DFT results

compound & symmetry & case & functional & ionization energy [eV] \\
\hline
SrAc2S2H4 & I4/mmm & (100) surface, 4.2 Å film & PBEsol & 3.9 \\